Simulation summary

compound & space group & system & functional & ionization potential [eV] \\
\hline
(101)-oriented CsHS surface & I4/m & film thickness 18.0 Å & AM05 & 3.95 \\